Formula, Space group, System, Functional, Average volume per atom [Å3/atom]
Fe4Co5Ni, "P4/mmm, no. 123", -1.5% [100] uniaxial strain, DFT (r2SCAN), 11.2
Si4C3Ge, Amm2, +2% uniaxial strain along [001], DFT (LDA), 12.3